VV⁰ defect with three cap-site Ge atoms in cubic SiC strained by (+2%, +2%, +2%) | Our DFT code (PBE) | zero-phonon line energy: 1.222 eV | total HR factor (S): 0.999 | permanent dipole moment change Δμ_z: -4.86 D
rock-salt BaSe | r2SCAN meta-GGA | ε_∞ (r2SCAN): 4.79; vs experimental value: electronic permittivity = 4.97 (rock-salt)
Br2Cd3 in P-3m1 | DD-RSH-CAM with spin-orbit coupling | theoretical bandgap energy: 0.48 eV
HfOSe in P4/nmm | r2SCAN+rVV10 | magnetic moment per atom: 0.00 Bohr magnetons per atom
HfO2: polar orthorhombic HfO2 with 1 La, 1 O, 1 Y and 2 H added, and 2 Hf removed, in charge state −2, structure 2b546f | Our DFT code (PBEsol) | net change in energy since the start: -1.77 eV
HfO4Zr in P-4m2 | r2SCAN meta-GGA | ρ_calc: 8.28 g/cm³ | formation energy ΔE_cp relative to the most competing phases: 39 meV/atom
F2O3Pt2 in I4_1, no spin | r2SCAN meta-GGA | ρ_calc: 7.64 g/cm³ | crystal binding energy relative to isolated atoms: 3.94 eV/atom
In4As3P (strain: +0.5%) | golden rule with model ε(q) on k·p from HSE with spin-orbit coupling, exact exchange interpolated by composition | common logarithm of the Auger coefficient for the direct eeh process: -28.10 cm⁶/s | log10 of the direct Auger recombination coefficient for holes: -27.61 cm⁶/s
scheelite-type GeHfO4 | r2SCAN meta-GGA | shear modulus: 104 GPa | modulus of elasticity: 273 GPa
UO2Cl2 in Pnma, N on O's site | the study of a defect (r2SCAN, against HSE06's band edges) | defect formation energy at mid-gap under the most favorable growth conditions: 3.95 eV
AlO2Rb in I-42d | r2SCAN meta-GGA | ε_∞ (r2SCAN): 2.71
CaLi2O2 in P-3m1 | r2SCAN meta-GGA | formation energy ΔE_cp relative to the most competing phases: 26 meV/atom
ScAlO3 in R3c | r2SCAN meta-GGA | magnetic moment per atom: 0.00 Bohr magnetons per atom
Sn4Sr3Te7 in R3 | r2SCAN+rVV10 | magnetic moment per atom: 0.00 Bohr magnetons per atom
10^20.15 cm⁻³ Zn-doped GaSb from growth at 700 °C and anion share 0.75 | HSE (33% exact exchange) defect energies in mass action | base-10 logarithm of the hole concentration per cm³: 20.15 | thermodynamic supersaturation: -0.264 eV
Ca4Se5Sn in I4 | r2SCAN meta-GGA | hydrogenic acceptor level depth E_A − E_V: 39.75 meV | a_B* of a hydrogen-like acceptor: 8.0 Å | static permittivity ε_s in the screened Coulomb potential of a point charge: 20.7
C4LuNdNi2 in Amm2 | r2SCAN meta-GGA | ρ_calc: 8.16 g/cm³ | formation energy ΔE_cp relative to the most competing phases: -7 meV/atom | density of states at the Fermi energy: 0.23 per eV per atom
Zn-doped GaP (1×10¹³ cm⁻³) under +0.5% strain | VASP (PBEsol) | binding energy: 50.3 meV | square root of the mean-square radius: 2.28 nm | T_freeze-out: 56.6 K
I4MgSn in P3m1, (0001)-oriented surface | r2SCAN+rVV10 | E_surf: 0.10 J/m2
Al/Al(100) at −2% strain, 320 K and 2 ML/s | PBE barriers and bonds in kinetic Monte Carlo | common logarithm of the number of islands per square centimeter: 12.88 | seed-layer fraction not covered at 1 monolayers: 8.30 %
O5SeTi in P4/n | r2SCAN+rVV10 | ΔH_f: -1.76 eV/atom
ZnTe, doped with 10^19.4 cm⁻³ Na, grown at 300 °C with anion share 1 | Our DFT code (r2SCAN) (remark: in holes, at the solubility limit) | log₁₀(doping limit/cm⁻³): 16.88
CaCu2 in Imma | GGA-PBE | magnetic moment per atom: 0.00 Bohr magnetons per atom
20 µm of 2H-C, doped to 2.8e16 cm⁻³ | VASP (PBE) (remark: an upper limit) | common logarithm of the tunnelling current at the onset of breakdown: -20 A/cm²